DFT results

DFT (PBEsol) gives a neutral Bi vacancy in Ti3Bi (Pm-3n) (32-atom cell) a density of states within about 0.4 eV of the Fermi energy of 1.593 states/eV per atom.
hybrid DFT (HSE06) predicts that BaPt2InSn (P21/m) has a density of states within about 0.2 eV of the Fermi energy of 0.493 states/eV per atom.
DFT (r2SCAN) gives ZnZr₂N (100) (Cmcm) (6.5 Å film) (remark: doubtful: the cells may differ in a second way, such as a distortion that only some of them made, so their differences needn't come from the stated change) a γ_surf of 2.10 J/m^2.
DFT (PBEsol) gives Al₆Ti (C2/m) a density of states within about 0.4 eV of the Fermi energy of 0.640 states/eV per atom.
MACE-MPA-0 (machine-learned potential) gives AlGa₃Ba (100) (I4mm) (11.4 Å film) a γ_surf of 0.61 J/m^2.
PET-OMat-S (machine-learned potential) gives the (110) surface of Fe3CoPt4 (P4/mmm) (5.7 Å film) a γ_surf of 2.20 J/m^2.
DFT (r2SCAN) predicts that CuPd₄Sr₂Si₃ (P-4m2) has a density of states within about 0.4 eV of the Fermi energy of 0.488 states/eV per atom.
hybrid DFT (HSE06) predicts that SrMgAl3Si (P3m1) has a calculated band gap Eg of 0.00 eV.
HSE12s gives the (10-10) surface of ScCoGe (P-62m) (16.5 Å film) (remark: doubtful: it includes the strain energy of another functional's geometry) a γ_surf of 2.18 J/m^2.
DFT (PBEsol) predicts that a neutral In vacancy (site 4 of 7) in In7AlP7As (Pm) (32-atom cell) (remark: doubtful) has a M_tot per cell of 0.223 Bohr magnetons and a largest on-site spin moment of 0.038 Bohr magnetons.
HSE12s predicts that RhIrLa₂Mg₄ (010) (Amm2) (6.2 Å film) (remark: doubtful: it includes the strain energy of another functional's geometry) has a γ_surf of 0.96 J/m^2.
DFT (r2SCAN) gives Nb at the W position in W₂ZnLa₂Ba₂O₁₂ (R-3) (1 in 4) a substitution energy E_sub of 0.67 eV.
vdW-DF2 predicts that NiRu₂Y₃ (P4/mmm) has a density of states within about 0.2 eV of the Fermi energy of 0.383 states/eV per atom.
DFT (LDA) predicts that Au at the Ag position in L21 InAg₂Sc (1 in 16) has a density of states within about 0.4 eV of the Fermi energy of 0.404 states/eV per atom.
hybrid DFT (HSE06) predicts that GaIn₄As₄Sb (010) (Cm) (8.6 Å film) has a calculated band gap Eg of 1.50 eV.
hybrid DFT (HSE06) gives Fe4CoGa2 (R-3m) (remark: doubtful: it includes the strain energy of another functional's geometry) a heat of formation of -0.05 eV/atom.
DFT (r2SCAN) gives the neutral La vacancy in AgPdLa₂Ge₂ (P-6m2) (24-atom cell, from the pure elements) an E_f of 4.97 eV.
hybrid DFT (HSE06) predicts that Pd₃PtMg₂ (100) (Cmmm) (6.0 Å film) has a density of states within about 0.2 eV of the Fermi energy of 0.329 states/eV per atom.
r2SCAN+SOC predicts that the neutral Ga vacancy (4-fold site) in Ga₅Ba₃ (P6₃/mmc) (32-atom cell) has a density of states within about 0.4 eV of the Fermi energy of 0.426 states/eV per atom.
r2SCAN+rVV10 predicts that Al₃Rh (P6₃/mmc) has a density of states within about 0.2 eV of the Fermi energy of 0.172 states/eV per atom.
DFT (PBEsol) predicts that a (110) film of TiNbVIr (about 13 Å thick) has an a-axis lattice constant of 4.357 angstrom, a b of 6.161 angstrom, a mean nearest-neighbour (NN) spacing of 2.590 angstrom and an out-of-plane distance between the outermost atoms of 11.12 angstrom.
HSEsol predicts that CuScBaSe₃ (010) (P2₁/m) (4.0 Å film) has an ionization energy of 5.79 eV.
MS1 gives Ge at the Sn position in SnFeAg₂S₄ (Fmm2) (1 in 4) a M_tot per cell of 0.000 Bohr magnetons and a largest on-site spin moment of 3.244 Bohr magnetons.
Stillinger-Weber (force field) predicts that HgCdSeTe (Pmc2₁) has an average volume per atom of 30.8 Å3/atom.
PET-OMat-S (machine-learned potential) predicts that As at the Se position (site 4 of 6) in a sheet of WZrPdSe₆ (1 in 18) has a substitution energy E_sub of 0.76 eV.
DFT (r2SCAN) predicts that Fe at the Ni position in η-carbide-type Ni₂Ti₄O (1 in 8) has an a-axis lattice constant of 11.28 angstrom, an average distance from the dopant site to its 12 nearest neighbors of 2.678 angstrom and an atomic volume change ΔΩ/Ω0 of -0.113 %.
DFT (r2SCAN) predicts that Tl₂PdCl₆ (Fm-3m) has a heat of formation of -0.92 eV/atom.
SOGGA predicts that ZnLi₂SiSeSTe₂ (P1) (remark: doubtful) has an average electron effective mass of 0.28 mₑ.
r2SCAN+D4 gives Ag₂SiSeTe₂ (010) (Cmc2₁) (11.1 Å film) (remark: doubtful: it includes the strain energy of another functional's geometry) a γ_surf of 0.28 J/m^2.
DFT (r2SCAN) predicts that RuW₂Se₄ (100) (P-1) (13.1 Å film) has a calculated band gap Eg of 0.67 eV.
DFT (LDA) gives the neutral N vacancy (site 4 of 7) in InSc₄Y₂N₇ (Imm2) (28-atom cell) a calculated largest spacing between adjacent energy levels near the Fermi level of 0.575 eV and a calculated HOMO-LUMO energy gap ΔEHL of 0.000 eV.
DFT (r2SCAN) gives CdMg₂N₂ (110) (I4/mmm) (4.4 Å film) an electron affinity of 3.45 eV.